{"formula": "YIn(BO3)2", "sg": "R-3", "xc": "G0W0@r2SCAN", "calculated smallest vertical QP gap minus fundamental QP gap (G₀W₀ without e–h interaction) [eV]": 0.47}
{"formula": "ZnIn2SnO6", "sg": "Ibca, orthorhombic", "xc": "G0W0@r2SCAN", "calculated smallest vertical QP gap minus fundamental QP gap (G₀W₀ without e–h interaction) [eV]": 0.00}